First-principles data

1. Ru(0001)-p(2×2)-O (θ = 1/4, hcp sites), surface Ru atom (bonded to 9 Ru, and to O and C of the adsorbate; 1.2 Å below the adsorbate-free surface's top heavy atom; one of 2 alike) beside reacted Cr(CO)6 (split into C5CrO5 (on Ru) and CO (on Ru)), coverage = 0.99/nm2: RPBE ΔSCF on r²SCAN+rVV10 geometries (remark: its lab check passed, but had no case like this; other products may be lower) ruthenium 3d5/2 electron binding energy below the Fermi level after calibration against a single experimental peak 279.84 eV, E_B(Ru 3d5/2) − E_B(substrate Ru 3d5/2) -0.16 eV
2. bare RuAl(110), surface Ru atom (bonded to H, 6 Al and 4 Ru; 0.1 Å above the adsorbate-free surface's top heavy atom) beside reacted SiH(NMe2)3 (split into C6H18N3Si (on Ru) and H (on Ru)), coverage 1.00 per nm²: r²SCAN ΔSCF on r²SCAN+rVV10 geometries (remark: its lab check passed, but had no case like this; its calibration, in a metal, may not carry over; other products may be lower) ruthenium 3d5/2 electron binding energy below the Fermi level after calibration against a single experimental peak 278.58 eV